First-principles data

PBE run on As₂LaRu₂ (space group I4/mmm) finished: resistivity times mean free path, ρλ (along c) = 8.711 10⁻¹⁶ Ω m²
PBE run on PdRuSi₂Zr (space group I4̄m2) finished: resistivity times mean free path, ρλ (along c) = 8.934 10⁻¹⁶ Ω m²
PBE run on Mo₂Ta (space group I4/mmm) finished: resistivity times mean free path, ρλ (along c) = 10.21 10⁻¹⁶ Ω m²
PBE+D3(BJ) run on S₂SeTeZr₂ (space group P3m1) finished: resistivity times mean free path, ρλ (along c) = 320.4 10⁻¹⁶ Ω m²
PBEsol run on Al₃CuNiPt (space group P3m1) finished: resistivity times mean free path, ρλ (along c) = 16.38 10⁻¹⁶ Ω m²
PBEsol run on AgCuInPd (space group P3m1) finished: resistivity times mean free path, ρλ (along c) = 11.98 10⁻¹⁶ Ω m²
PBEsol run on V2ZrSi2 (space group I4/mmm), on the lattice of Co2ZrSi2 finished: resistivity times mean free path, ρλ (along c) = 23.43 10⁻¹⁶ Ω m²